First-principles data

non-crystalline GeS$_2$, reaction S-S + H2O → S-OH + H-S of one molecule with one S-S bond, one bond chosen as typical (2.06 Å), attacked S coordinated by 1 S and 1 Ge, leaving S by 1 S and 1 Ge, angle to the bond 102° / rev-vdW-DF2 on r2SCAN+rVV10 geometries (remark: not checked against measurements; a learned potential made the glass) / initial-state energy (molecule next to the bond) referenced to the free gas and the bare glass -0.27 eV